Computed values

r²SCAN+D3(BJ) gives ZrSc$_2$O in P6$_3$/mmc, No. 194 a computed band gap of 0.00 eV.
DFT-PBEsol predicts that the (100) surface of CaBiS2Cl in C2/m (6.6 Å film) has a computed band gap of 1.30 eV.
DFT (LDA) predicts that the (11-20) surface of Zr3VIn2C2 in P3m1 (8.1 Å film) has a computed band gap of 0.00 eV.
hybrid DFT (HSE06) gives SnGeO4 in Pmmm a computed band gap of 2.80 eV.